Calculated properties

1. pair of neutral Cu and Ru atoms in vacuum, lowest electronic state found, relative to the separate atoms: scalar-relativistic ωB97M-V (remark: not checked against measurements) V(r = 0.3 Å) 8116.4 eV, V(r = 0.35 Å) 5455.3 eV, V(r = 0.4 Å) 3775.1 eV, V(r = 0.45 Å) 2699.1 eV, V(r = 0.5 Å) 1984.2 eV, V(r = 0.6 Å) 1043.5 eV
2. amorphous InGaZnO_x (In/Ga/Zn molar ratio 4/2/3), O atom (bonded to 1 In and 2 Zn; 3.44 Å from the defect) at interstitial H (charge -1; as H on metal; nearest metals Ga at 1.8 Å, In at 1.8 Å, Zn at 2.5 Å, In at 2.8 Å and Ga at 2.8 Å): r2SCAN (remark: such values missed their lab check; a learned potential made the glass; usually not the lowest form at this charge) ¹⁷O quadrupole coupling C_Q (eQV_zz/h) 4.54 MHz, EFG tensor asymmetry 0.34
3. cyclo[CH(SiH2)CHCHCHCH]* → C5H5* + SiH2* on the Si-terminated PtSi(011) surface (b < a < c): optB88-vdW//rev-vdW-DF2 (remark: the same calculation in rev-vdW-DF2 missed its lab check; a much lower path may exist) forward barrier E_a,fwd, referenced to the adsorbed reactant 1.17 eV
4. otherwise hydrogen-terminated 4H-SiC(11-20) surface, band of the Si-H stretch of SiH3 bonded to C (the higher in wavenumber of 2 such; one mode per cell) at the reacting site after the step SiH4(g) → SiH3* + H* (at two bonded surface atoms (bare Si and bare C)), 1.1 nm² cell: rev-vdW-DF2 (remark: the product may have lower forms) harmonic vibrational frequency 2202 1/cm
5. O–P bond cleavage in adsorbed PO, leaving O* and P*, on NbSi2(10-12) with Si termination: RPBE//rev-vdW-DF2 forward barrier E_a,fwd, referenced to the adsorbed reactant 0.14 eV
6. IGZO (P2/m, No. 10), Ag_Ga defect, with its cations ordered, net spin 1 μB at charge +1 and 0 μB at charge 0: r²SCAN + one-dimensional multiphonon theory with HSE06 coupling (remark: one charge would lose its carrier to a band; depends on the cell's size; other routes probably dominate; such values missed their lab check badly, and real capture can be far faster) hole trapping cross-section at 300 K, direct multiphonon mechanism, trap charge 0 before capture 6.1e-21 cm²
7. ZrOCl2⁻(g) → ZrOCl⁻(g) + Cl(g): ωB97M-V//ωB97X-D3(BJ) (remark: not checked against measurements; spin-contaminated) 0 K dissociation energy 5.58 eV
8. IrMo3 (Pm-3n, No. 223): r2SCAN (remark: not checked against measurements; the phonons aren't converged; the lattice has imaginary phonons at 295 K in one or more functionals) ρ₀ × λ, isotropic constant electron mean free path 8.97 ×10⁻¹⁶ Ω m²
9. HfO2 (polar orthorhombic, No. 29) doped with La and Ta on 12.5% and 12.5% of the cation sites respectively, stress-free, one quasi-random Hf24La4Ta4O64 cell, single domain, axis 1 the long one and 3 along the polarization as counted from fluorite: LDA (remark: not checked against measurements) elastic tensor component C11 340 GPa, elastic tensor component C22 382 GPa, elastic tensor component C33 326 GPa, elastic tensor component C23 136 GPa, elastic tensor component C13 108 GPa, elastic tensor component C12 153 GPa
10. Ru(0001) surface with a 1/4 ML p(2×2) oxygen adlayer in hcp hollow sites, surface Ru atom (bonded to H and 9 Ru; 1.2 Å below the adsorbate-free surface's top heavy atom; one of 2 alike) beside reacted SiH4 (split into SiH2 (on Ru) and 2 × H (on Ru)), coverage 0.99 per nm²: RPBE ΔSCF on r²SCAN+rVV10 geometries (remark: its lab check passed, but had no case like this; other products may be lower) Ru 3d5/2 core-level binding energy relative to E_F (calibrated against one experimental peak) 279.54 eV, XPS chemical shift of Ru 3d5/2 from the substrate component -0.46 eV
11. atomic Cl adsorbed on amorphous Si3N4 with 4.3 NH2 and 4.3 NH per nm², coverage 0.86 per nm²: rev-vdW-DF2//r²SCAN+rVV10 (remark: not checked against measurements; one small patch, and a learned potential made the glass; the surface is metastable, as it has a lower form; a bond of the surface opens) adsorption energy E_ads (negative = exothermic) -2.42 eV, adsorption energy E_ads, with ½ E(Cl2) as the adsorbate reference -1.00 eV
12. rutile germanium dioxide, F_i defect, in the lowest form on its migration path: HSE06 (remark: a rival form or path lies close; not checked against measurements) lowest diagonal component of the elastic dipole tensor in its principal axes, for charge state +1 and a Fermi level at the valence band edge (positive if it swells the crystal) 11.6 eV, middle eigenvalue of the elastic dipole tensor, charge state +1, E_F at the valence band maximum (positive for lattice expansion) 16.1 eV, P_1 in the +1 charge state for E_F = E_v (elastic dipole principal values ordered P_1 ≥ P_2 ≥ P_3, positive for dilatation of the crystal) 25.4 eV
13. gaseous Sb(NMe2)⁺, cation of: (dimethylamido)antimony: ωB97M-V//ωB97X-D3(BJ) ground-state multiplicity 2
14. interstitial H in amorphous In-Ga-O with an In/Ga atomic ratio of 1/1, 180-atom sample no. 5, Fermi level at the conduction band minimum, against ½H2: HISS (remark: a learned potential made the glass; the activation energy is too high, to judge by measurements; the highest saddle's energy is only estimated) sum of the lowest formation energy and the long-range migration barrier, charge +1 0.80 eV
15. hafnium nitride (Fm-3m, No. 225), molybdenum impurity atoms dissolved, rich limits set by the pure elements or spontaneous vacancies, ignoring other compounds: r2SCAN (remark: this method missed its lab check) activation energy for Hf-vacancy-mediated diffusion at equilibrium under Hf-rich conditions, referenced to the most stable site 4.85 eV, equilibrium activation energy for diffusion by the Hf vacancy mechanism, relative to its most stable site (N-rich limit) 3.97 eV
16. HfSiO4 (I41/amd), interstitial H, net spin 0 μB at charge +1 and 1 μB at charge 0: HISS (remark: one charge is never the lowest (negative U); such values missed their lab check) vertical electron photoionization energy of the defect in charge state 0 6.32 eV, vertical emission energy for recombination of a valence band hole with the defect in charge state 0 1.89 eV, vertical valence-band-to-defect transition energy, initial charge +1 8.20 eV
17. rhombohedral bismuth telluride, B_i defect: r²SCAN+rVV10 with HSE06 band edges (remark: a lower state may be missing; this method missed its lab check on levels) 0–0 transition energy for electron capture starting from charge state +2 0.58 eV, Franck–Condon relaxation energy on electron trapping by the +2 charge state 0.51 eV
18. gaseous CH3N(CH3)CH2C(CH3)O, 10 Pa in 100 Pa of N2: unimolecular rate theory on ωB97M(2)//PBE0-D3(BJ) (remark: the same calculation in ωB97M-V missed its lab check on main-group rates; faster routes may be missing) log10 of the upper-bound overall first-order rate of one-step unimolecular decomposition in s⁻¹ at 100 °C -23.0, log10 of the upper-bound overall first-order rate of one-step unimolecular decomposition in s⁻¹ at 200 °C -13.8, log10 of the upper-bound overall first-order rate of one-step unimolecular decomposition in s⁻¹ at 300 °C -7.8, log10 of the upper-bound overall first-order rate of one-step unimolecular decomposition in s⁻¹ at 400 °C -3.6, T at which k_uni,max = 0.01 s⁻¹ (upper bound, all one-step unimolecular decomposition channels) 450 °C
19. bare TiN(100), N atom (bonded to 3 C; one of 2 alike) of intact adsorbed 1,3-dimethylimidazol-2-ylidene, coverage 0.86 per nm²: PBEsol ΔSCF on r²SCAN+rVV10 geometries (remark: not checked against measurements; the hole is probably overscreened in this small cell) core-level N 1s binding-energy shift (relative to N bonded to 3 C in gaseous IMe, after adding the adsorbate-free surface's work function) -1.36 eV
20. amorphous InGaZnO_x (In/Ga/Zn molar ratio 1/2/1), O atom (bonded to 2 In, 1 Ga and 1 Zn; 2.85 Å from the defect) at interstitial H (charge -1; as H on metal; nearest metals Zn at 1.6 Å, In at 2.2 Å, Ga at 2.2 Å, Ga at 3.3 Å and Zn at 3.6 Å): LAK on r²SCAN geometries (remark: such values missed their lab check; a learned potential made the glass; usually not the lowest form at this charge; includes a lasting rearrangement of the glass; the sign means little, as η is near 1) ¹⁷O quadrupole coupling C_Q (eQV_zz/h) 2.42 MHz
21. gas-phase dissociative ionization e⁻ + NiCl2(py) → NiCl(py)⁺ + Cl + 2 e⁻, py: pyridine: r²SCAN-D4//ωB97X-D3(BJ) (remark: not checked against measurements) minimum energy thermochemically required for the reaction at 0 K 10.75 eV
22. a-SiO2 with a surface OH coverage of 4.1 per nm², (cyclopentadienyl)tris(dimethylamido)hafnium adsorbed on a full inhibitor layer of butanoic acid (bound by nPrCOOH + OH* → C4H7O2* + H2O; 3.4 per nm²), 1.45 nm² cell: transition-state theory on optB88-vdW//r²SCAN+rVV10 (remark: not checked against measurements; one patch of a glass that a learned potential made; the slab has a lower form; with estimated vibrations) Arrhenius desorption activation energy of the intact molecule at 250 °C 1.08 eV, base-10 logarithm of the rate constant for desorption of the intact molecule in s⁻¹ at 150 °C 6.2, base-10 logarithm of the rate constant for desorption of the intact molecule in s⁻¹ at 250 °C 8.7, base-10 logarithm of the rate constant for desorption of the intact molecule in s⁻¹ at 350 °C 10.3
23. Sc/F co-substituted polar orthorhombic HfO2, Sc at 3.12% of the cation sublattice and F at 1.56% of the anion sublattice, stress-free, one quasi-random Hf31ScO63F cell, lowest unconstrained path found for polarization reversal in 32 formula units: PBEsol (remark: not checked against measurements) ΔE_sw (switching barrier) 57.8 meV per formula unit
24. hydroxylated hexagonal La2O3(0001), with 10.0 OH per nm², reaction O-H* + Ta(NtBu)(NEt2)3 → O-Ta(NtBu)(NEt2)2* + HNEt2 (first ligand exchange), 1.20 nm² cell: HSE06-D3(BJ)//r²SCAN+rVV10 (remark: not checked against measurements) adsorption energy before reaction (negative if bound) -1.91 eV, reaction energy from separated reactants to separated products -2.41 eV, energy of the separated products relative to the separated reactants, at the best site found -2.62 eV, E_rxn with the gaseous product still adsorbed, relative to the separated reactants -1.70 eV
25. wurtzite AlN with Be on 16.7% of the cation sites and Ti on 16.7% of the cation sites, stress-free, one quasi-random Al32Be8Ti8N48 cell: HSE06 (remark: the same calculation in r2SCAN+rVV10 missed its lab check) thickness-extensional coupling factor squared, k_t² 14.3 %
26. thermal atomic layer deposition of Al3Ti on Al-terminated Al3Ti(110) using TiBr4 followed by Al(CH3CH(CH2)CH3)3, doses: 10 Pa for 2 s then 100 Pa for 10 s, with 5 s purges: a mean-field microkinetic model on rev-vdW-DF2 (worse than guessing on published processes) (remark: this model missed its lab check; whether it grows is reversed if a metal atom can join or leave the film with one halogen; the cycles deposit an excess of the co-reactant's metal, off the film's composition; the amount may depend on the film's assumed reach; the co-reactant alone keeps depositing its own metal) net Al atom uptake per ALD cycle at 300 °C 18000 atoms/nm², net Ti atom uptake per ALD cycle at 300 °C 3.8 atoms/nm²
27. amorphous Y2Si2O7 with one added Ru atom, charge -1, Fermi level at mid-gap, mean over cells' lowest sites: PBEsol on r²SCAN geometries (remark: not checked against measurements; a learned potential made the glass) dissolution energy relative to bulk Ru 4.87 eV, solution energy relative to an isolated Ru atom -2.89 eV
28. Mo(110) surface with a 1/2 ML (2×1) oxygen overlayer in threefold sites, N atom (bonded to 2 C and Hf, and to Mo of the surface; one of 2 alike) of intact adsorbed HfCp(NMe2)3, coverage 0.89 per nm²: RPBE ΔSCF on r²SCAN+rVV10 geometries (remark: its lab check passed, but had no case like this; at best metastable, as a reacted form is lower) N 1s core-level binding energy relative to E_F (calibrated against one experimental peak) 398.16 eV
29. single Mo adatom on one pseudomorphic layer of Pd grown on Cu(100): PBEsol (remark: the same calculation in r2SCAN+rVV10 missed its lab check on metal adatoms; the adatom is metastable, as it's lower once it enters or rearranges the surface; the adatom is partly embedded, or the surface buckles under it; functionals disagree on its spin; the added element's arrangement is assumed) adsorption energy relative to the free atom (negative = bound) -4.440 eV
30. Gd-doped layered hexagonal Al0.67Sc0.33N (16.7% of cation sites, layers held flat), stress-free, one quasi-random Al24Sc16Gd8N48 cell: PBEsol (remark: not checked against measurements) total energy relative to the wurtzite structure 79.4 meV per formula unit
31. an interstitial H2 molecule in amorphous In-Zn oxide (In:Zn = 1:3), mean over sites beside voids: HISS (remark: a learned potential made the glass; not checked against measurements) lowest elementary-step barrier from H2 to a metal-bound hydrogen atom and a hydroxyl group in the 0 charge state 0.43 eV, lowest E_m (single H2 hop, q = 0) 0.90 eV
32. gaseous HiPr-fmd, name: N,N'-diisopropylformamidine: ωB97X-D3(BJ) Hirshfeld group charge of each CH3 0.00 e, Hirshfeld q_min(CH) 0.03 e, Hirshfeld charge of the most positive CH group 0.12 e, Hirshfeld partial atomic charge on the nitrogen without a bonded hydrogen neighbour -0.23 e, net Hirshfeld charge on the NH fragment -0.01 e